LaTeBr [No. 62]
functional: r2SCAN+rVV10
area-weighted mean surface energy from the Wulff construction: 0.35 J/m2
Wulff area fraction of the main facet family: 44 %
degree of flatness of the equilibrium particle shape: 1.25
Wulff shape elongation: 1.37
particle sphericity from the Wulff construction: 0.87
formation energy at a particle size of 5 nm: -1.910 eV/atom

Mg5Mn2O8 [No. 71]
functional: HSE06
calculated smallest direct band-gap energy E_g,dir: 2.35 eV
mass density: 3.98 g/cc
ΔE vs. competing phases: 40 meV atom⁻¹

TiRe [No. 221], (110)-oriented surface
functional: PBEsol
electron work function: 4.74 eV

FeTi6N4 [No. 63]
functional: HSE06
calculated bandgap energy: 0.00 eV